Simulation summary

formula & space group & method & remark & formation enthalpy [eV per atom] \\
\hline
Sc4TiIr5 & P4/mmm & r²SCAN & - & -1.08 \\
BaCu2P2 & P4/nmm & r²SCAN+D3(BJ) & - & -0.60 \\
tetragonal Zr$_{5}$RhZn$_{4}$ & P4/mmm, No. 123 & HSE06 & doubtful: it includes the strain energy of another functional's geometry & -0.41 \\
monoclinic HfNb$_{2}$Se$_{6}$ & C2/m, No. 12 & HSE06+D3(BJ) & doubtful: it includes the strain energy of another functional's geometry & -1.07 \\
monoclinic Ta$_{2}$Pd$_{4}$Ag$_{2}$Hg & Cm, No. 8 & vdW-DF & doubtful: it includes the strain energy of another functional's geometry & -0.04 \\
tetragonal Cs$_{2}$HfBr$_{5}$I & I4mm, No. 107 & PET-OMat-S+D3(BJ) (machine-learned potential) & - & -1.91 \\
orthorhombic W$_{2}$Pd$_{3}$Pt$_{3}$ & C222, No. 21 & PBEsol & - & -0.19 \\
orthorhombic YWN$_{3}$ & Ama2, No. 40 & vdW-DF-C09 & doubtful: it includes the strain energy of another functional's geometry & -1.38 \\
ScPt2Zn & P4/mmm & r²SCAN & - & -1.04 \\
monoclinic LiInSi$_{2}$O$_{6}$ & C2/c, No. 15 & r²SCAN & - & -2.66 \\
orthorhombic HfZrPd$_{2}$Ge$_{2}$ & Pmn2$_{1}$, No. 31 & optB88-vdW & doubtful: it includes the strain energy of another functional's geometry & -0.84 \\
tetragonal HfTi$_{4}$N$_{4}$ & I4/m, No. 87 & HSE06 & doubtful: it includes the strain energy of another functional's geometry & -1.68 \\
orthorhombic SrPbGeSe$_{4}$ & Ama2, No. 40 & LAK & doubtful: it includes the strain energy of another functional's geometry & -1.00 \\
monoclinic TaTiP$_{2}$ & Pc, No. 7 & PBEsol & - & -1.06 \\
monoclinic Sc$_{2}$Pd$_{2}$Pt$_{2}$Zn$_{3}$ & Cm, No. 8 & r²SCAN & - & -0.84 \\
tetragonal ZrNb$_{2}$Mo & P4/mmm, No. 123 & MACE-MPA-0 (machine-learned potential) & - & -0.01 \\
rhombohedral Pd$_{2}$Te$_{3}$ & R$\bar{3}$, No. 148 & PBEsol & - & -0.35 \\
hexagonal Hf$_{2}$W$_{2}$C$_{3}$Si & P6$_{3}$/mmc, No. 194 & LDA & doubtful: it includes the strain energy of another functional's geometry & -0.39 \\
rhombohedral Y$_{4}$RuIr$_{2}$ & R$\bar{3}$m, No. 166 & r²SCAN & - & -0.71 \\
orthorhombic Sn$_{3}$SiO$_{8}$ & Immm, No. 71 & r²SCAN & - & -2.06 \\
MgTiCuIn & P4mm & r²SCAN+rVV10 & - & -0.13 \\
monoclinic FeRu$_{5}$Sn$_{6}$ & C2/m, No. 12 & PET-OMat-S (machine-learned potential) & - & -0.05 \\
MoNi2Al & P4/mmm & MS-B86bl & doubtful: it includes the strain energy of another functional's geometry & -0.32 \\
monoclinic CePd₂Al₈ & C2/m & PBEsol & - & -0.53 \\